LDA gives the (110) Ti3GeC surface (space group Cmcm) (6.0-Å-thick slab) a workfunction of 3.34 eV.
PBEsol gives a (100) film of InGa3 (about 8 Å thick ({110} on the underlying tetragonal axes), with Pd for the outermost Ga) a workfunction of 3.94 eV.
r2SCAN+SOC gives the (010) In5P2Sb3 surface (space group Immm) (8.7-Å-thick slab) a workfunction of 4.63 eV.
r2SCAN+D3(BJ)-ATM predicts that the (100) Rh7Nb3 surface (space group C2/m) (13.7-Å-thick slab) has a workfunction of 3.99 eV.
PBEsol predicts that the (110) Pt2Co3Fe5 surface (space group P4/mmm) (7.7-Å-thick slab) has a workfunction of 5.03 eV.
TM predicts that the (001) PtSi2 surface (space group Pnnm) (12.5-Å-thick slab) has a workfunction of 4.77 eV.
r2SCAN+SOC predicts that the (100) surface of Rh3Pt7 (space group C2/m) (20.6 Å film) has a workfunction of 4.89 eV.
PBEsol predicts that the (001) Ni4YbAs2 surface (space group P4_2/mnm) (3.7-Å-thick slab) has a workfunction of 4.19 eV.
HSE06 gives a (110) film of YScIrZn (about 10 Å thick) a workfunction of 3.33 eV.
LDA predicts that a 2D sheet of Sn2V2S3Se5 (space group Cm) (1 layer thick) (remark: doubtful) has a workfunction of 5.80 eV.
PBEsol predicts that the (11-20) ZnZr2N surface (space group R-3m) (8.1-Å-thick slab) has a workfunction of 3.18 eV.
HSE06 predicts that the (101) surface of Lu2BiO2 (space group I4/mmm) (3.6 Å film) has a workfunction of 3.75 eV.
LDA predicts that the (11-20) ZnMg5 surface (space group P-6m2) (6.3-Å-thick slab) has a workfunction of 2.97 eV.
LDA predicts that the (110) surface of Ag8In2Sn (space group C2/m) (8.1 Å film) has a workfunction of 4.54 eV.
r2SCAN predicts that the (010) molybdenum diarsenide surface (space group C2/m) (8.2-Å-thick slab) has a workfunction of 4.68 eV.
HSE06 gives a (100)-oriented film of Ga3Pd (~8 Å thick) a workfunction of 3.98 eV.
HSE06 gives a (100)-oriented film of Pd2PtCo3 (~11 Å thick, indexed on the ordered crystal's axes, outermost Pd replaced by Ni) a workfunction of 4.03 eV.
PBEsol gives the (11-20) CuNiBa2 surface (space group R3m) (6.4-Å-thick slab) a workfunction of 2.53 eV.
PBEsol gives a (0001)-oriented film of Sn2Sc6O (~10 Å thick, indexed on the ordered crystal's axes, outermost Sc replaced by Ga) a workfunction of 3.96 eV.
LDA predicts that the (11-20) CoFe6 surface (space group R-3) (10.5-Å-thick slab) has a workfunction of 4.34 eV.
r2SCAN+SOC predicts that the (110) surface of SrAg2Al2 (space group P4/nmm) (8.8 Å film) has a workfunction of 3.73 eV.
r2SCAN predicts that the (110) Ga2Ag3Sr surface (space group C2/m) (12.4-Å-thick slab) has a workfunction of 3.26 eV.
PBEsol predicts that the (010) BiWSc2O8 surface (space group Cmmm) (6.9-Å-thick slab) (remark: doubtful) has a workfunction of 6.14 eV.
AM05 gives the (11-20) surface of Rb4PtAs2 (space group R-3m) (11.6 Å film) a workfunction of 1.51 eV.